Calculated properties

Q: What does HSE06 give for monoclinic (P21/c) HfO2 with La on 6.25% of the cation sites and compensating vacancies on 1.56% of the O sites (stress-free, one quasi-random Hf30La2O63 cell) (remark: not checked against measurements)?
A: The shortest edge of the pseudocubic cell is 5.155 Å, the middle edge of the pseudocubic cell is 5.216 Å and the longest edge of the pseudocubic cell is 5.325 Å.

Task: estimate the B3LYP-D4/C-PCM result for the first intermediate in the aqueous cleavage of the V-O bond of VO(OH)2-OVO(OH)2 (a cluster model of V2O5) by F⁻ (3 further explicit waters, etchant at 1 mol/L, a path on which the metal first binds the new group; at this point: with the bond whole and a new group other than water on the metal).
Answer: V-O distance (bond to the leaving group) 1.778 Å, V-F distance (new bond) 1.796 Å and angle between the new bond and the bond to the leaving group 110 degrees

Q: What does LAK on r2SCAN geometries give for an O atom (bonded to 3 In; to 4 In without the defect; 2.58 Å from the defect) at an O vacancy holding one H (charge +1; as H on metal; the missing O was bonded to 4 In; nearest metals In at 2.2 Å, In at 2.3 Å, In at 2.4 Å, In at 2.5 Å and In at 3.7 Å) in amorphous In-Ga-O with In:Ga = 1:1 (remark: such values missed their lab check; a learned potential made the glass)?
A: The quadrupole coupling C_Q of ¹⁷O is 3.45 MHz.

Task: estimate the r2SCAN+rVV10 result for a C atom (bonded to 3 H and Si; one of 3 alike) of intact adsorbed SiMe3(NMe2) on Si(100)-(2×1), with one F on each dimer atom (coverage 0.85 per nm²).
Answer: bond length C-H 1.09 Å, bond length C-Si 1.86 Å and height above the adsorbate-free surface's top heavy atom 1.5 Å

Q: What does PBEsol give for wurtzite AlN with Ca on 8.33% of the cation sites and Ti on 8.33% of the cation sites ((0001) film at +1% biaxial strain, one quasi-random Al40Ca4Ti4N48 cell, single domain) (remark: not checked against measurements)?
A: The elastic constant C11 is 304 GPa, the elastic constant C12 is 127 GPa, the elastic constant C13 is 114 GPa, the elastic constant C33 is 247 GPa and the elastic constant C44 is 99 GPa.

Task: estimate the r2SCAN+rVV10 result for monoclinic ZrO2, space group P21/c, doped with dysprosium (12.5% of cation sites) and containing 3.12% compensating oxygen vacancies (fully relaxed, single Zr28Dy4O62 SQS).
Answer: monoclinic angle 98.8 degrees and volume per cation site 35.74 Å³

Task: estimate the rev-vdW-DF2//r2SCAN+rVV10 result for hydroxylated m-ZrO2 (-111) surface, bridging OH density 4.5 nm⁻², following replacement of 1.5 OH nm⁻² by F (surface unit cell of 1.33 nm²).
Answer: shift of the vacuum level from the unmodified surface (against the potential deep in the slab) 0.14 eV

Task: estimate the PBEsol result for Rh_6/α-MoO3(010) (clean surface) (lowest-energy structure found, unreacted with the surface) (remark: the same calculation in r2SCAN+rVV10 missed its lab check; an atom lies within the surface).
Answer: energy to detach one atom as an isolated adatom 0.29 eV